Calculated properties

PBEsol predicts that antiperovskite AlLa3N (Pm-3m) has a phonon-limited (1/ρ)(dρ/dT) at T = 300 K of 0.36 % per K.